Calculated properties

Q: What does hybrid DFT (HSE06) give for Ba2RuTaO6 (space group P4/mmm) (+3% biaxial strain in the (001) plane, other dimensions held)?
A: The net magnetization is 0.10 μB/atom.

Task: estimate the DFT (PBE) result for NiCu3Al (space group R3m) (on the lattice of AgCu3Al).
Answer: net magnetization 0.07 μB/atom

Q: What does PBE+U give for Eu$_{3}$Al$_{2}$Ge$_{4}$O$_{14}$ (space group P321, no. 150)?
A: The net magnetization is 0.91 μB/atom.

Q: What does DFT (LDA) give for barium vanadium selenide (BaVSe$_{3}$) (space group P6$_{3}$/mmc, no. 194) (spins ferromagnetic)?
A: The net magnetization is 0.15 μB/atom.